First-principles data

According to r2SCAN shifted to the HSE06 gap, SrB2S4 in Cc has a refractive index at long wavelengths of 2.19, an electronic permittivity of 4.80, a refractive index at 589 nm of 2.27, a birefringence at long wavelengths of 0.101, a birefringence at 589 nm of 0.111 and a Abbe number of 20.
At the r2SCAN shifted to the HSE06 gap level, CaCeNb2O8 in I-4 shows a refractive index at long wavelengths of 2.21, an electronic permittivity of 4.89, a refractive index at 589 nm of 2.31, a birefringence at long wavelengths of 0.075, a birefringence at 589 nm of 0.084 and a Abbe number of 14.